[r2SCANh] Cd1 Cu4 Mg1 S8 Sn2 [P-42m]: calculated band gap Eg = 1.14 eV
[HSE06] LaYO3 [R3c]: calculated band gap Eg = 5.79 eV